Computed values

| Crystal | Space group | Functional | Remark | Result |
|---|---|---|---|---|
| WCo2GeSi2 | P4mm | r2SCAN | without LO-TO splitting | highest zone-center phonon frequency 386 cm⁻¹ |
| Zr2NiAu | #99 | PBEsol | - | resistivity times mean free path, ρλ (mean over directions) 13.28 10⁻¹⁶ Ω m²; resistivity times mean free path, ρλ (in the basal plane) 12.50 10⁻¹⁶ Ω m²; resistivity times mean free path, ρλ (along c) 15.18 10⁻¹⁶ Ω m²; Poisson's ratio (Hill average) 0.328; longitudinal speed of sound in a polycrystal 4.529 km/s; transverse speed of sound in a polycrystal 2.292 km/s |